Computed values

CrPS4 [C2/m, No. 12] / rev-vdW-DF2 / shortest Cr nearest-neighbour distance: 2.378 Å / maximum first-shell bond length around chromium: 2.435 Å